DFT results

KCaAgSnO4 (P21/c, no. 14); r²SCAN+rVV10; D_calc 5.19 g/cm3; decomposition energy ΔEd (compound minus competing phases) 3 meV per atom; cohesive energy Ec 4.60 eV/atom
NbSeS (P-3m1, no. 164); r²SCAN+rVV10; D_calc 5.38 g/cm3; decomposition energy ΔEd (compound minus competing phases) 11 meV per atom; cohesive energy Ec 5.30 eV/atom; DOS at the Fermi level 0.39 per eV per atom
Ga16V2O29 (P321, no. 150); r²SCAN+rVV10; D_calc 5.73 g/cm3; decomposition energy ΔEd (compound minus competing phases) 38 meV per atom; cohesive energy Ec 5.13 eV/atom
FePtAl (P63/mmc, no. 194); DFT (r2SCAN); D_calc 10.93 g/cm3; decomposition energy ΔEd (compound minus competing phases) 143 meV per atom; cohesive energy Ec 5.24 eV/atom; DOS at the Fermi level 0.47 per eV per atom
Ti2Ta3Re3N12 (P-62m, no. 189); DFT (r2SCAN); D_calc 10.02 g/cm3; cohesive energy Ec 6.40 eV/atom; DOS at the Fermi level 0.204 per eV per atom
LiBe2InTe4 (I-4, no. 82); r²SCAN+rVV10; D_calc 5.04 g/cm3; decomposition energy ΔEd (compound minus competing phases) 24 meV per atom; cohesive energy Ec 3.34 eV/atom
LaGa6 (Cmcm, no. 63); DFT (r2SCAN); D_calc 6.48 g/cm3; decomposition energy ΔEd (compound minus competing phases) -21 meV per atom; cohesive energy Ec 3.42 eV/atom; DOS at the Fermi level 0.14 per eV per atom
W2NiPt3 (Pma2, no. 28); DFT (r2SCAN); D_calc 19.29 g/cm3; decomposition energy ΔEd (compound minus competing phases) 12 meV per atom; cohesive energy Ec 6.54 eV/atom; DOS at the Fermi level 0.42 per eV per atom
Sc4Bi3Te (Cmmm, no. 65); r²SCAN+rVV10; D_calc 7.36 g/cm3; decomposition energy ΔEd (compound minus competing phases) 13 meV per atom; cohesive energy Ec 4.36 eV/atom; DOS at the Fermi level 0.31 per eV per atom
W3Al5B (Cmcm, no. 63); DFT (r2SCAN); D_calc 9.24 g/cm3; decomposition energy ΔEd (compound minus competing phases) 130 meV per atom; cohesive energy Ec 5.45 eV/atom; DOS at the Fermi level 0.60 per eV per atom
orthorhombic LiGaSe2; r²SCAN+rVV10; D_calc 4.22 g/cm3; decomposition energy ΔEd (compound minus competing phases) -73 meV per atom; cohesive energy Ec 3.55 eV/atom [experiment: density 4.24 g/cm³ (single crystal, calculated from X-ray cell)]
CuW2N3 (P63/mmc, no. 194); DFT (r2SCAN); D_calc 12.17 g/cm3; decomposition energy ΔEd (compound minus competing phases) 59 meV per atom; cohesive energy Ec 6.11 eV/atom; DOS at the Fermi level 0.26 per eV per atom